Crystal & Space group & Case & Method & Calculated energy band gap [eV] \\
\hline
tetragonal Ti$_{4}$Cr intermetallic & I4/m & under biaxial strain of +3% in the (001) plane & OFR2 & 0.00 \\
orthorhombic CaLaPtCu intermetallic & Amm2 & - & DFT (r2SCAN) & 0.00 \\
orthorhombic barium gallium telluride BaGa$_{2}$Te$_{4}$ & Cccm & - & HISS & 1.60 \\
Ge5SSe2Te2 & R3m & - & DFT (LDA) & 0.36 \\
monoclinic GeClBr & C2/m & - & DD-RSH-CAM & 4.10 \\
orthorhombic PNO & I2$_{1}$2$_{1}$2$_{1}$ & under biaxial strain of +1% in the (010) plane & hybrid DFT (HSE06) & 6.90 \\
rhombohedral lanthanum gallium cobalt oxide La$_{2}$GaCoO$_{6}$ & R$\bar{3}$ & - & hybrid DFT (HSE06) & 3.72 \\
rhombohedral Be$_{3}$MgSeTe$_{3}$ & R3m & -1.6% uniaxial deformation along [0001] & RS-DDH & 2.52 \\